Si3C2Ge (space group P3m1), pressurized to 0.5 GPa | rev-vdW-DF2 | relative volume change -0.744 %
NiCu2Zn (space group P4/mmm), pressurized to 1.5 GPa | GGA-PBEsol | relative volume change -0.870 %